{"formula": "(101)-oriented alpha-cristobalite SiO₂ with 4.9 Q3 Si-OH surface sites per nm²", "case": "band of the Si-O stretch of OH bonded to Hf and Si (mixed with the torsion of OH bonded to Si; 2 modes per cell) at the reacting site before the step Hf-O-H* + GaMe3 → Hf-O-GaMe2* + CH4 (earlier: HfCl4 binds at O-H and loses Cl as HCl, then H2O replaces the grafted group's Cl with OH, releasing HCl (three times)), in-plane cell area of 1.6 nm²", "xc": "PBEsol", "mean length of the stretching bonds [Å]": 1.679}